Simulation summary

formula & functional & remark & electronic reaction energy [eV] & reaction free energy with each gas at 1 bar (200 °C) [eV] & reaction free energy with each gas at 1 bar (300 °C) [eV] & reaction free energy with each gas at 1 bar (400 °C) [eV] \\
\hline
the reaction MoCl4(g) + 12 SiHCl3(g) → MoSi2(s) + 10 SiCl4(g) + 6 H2(g) & optB88-vdW//rev-vdW-DF2 & this method missed its lab check, putting depositions too far uphill & -3.20 & -3.78 & -3.86 & -3.94 \\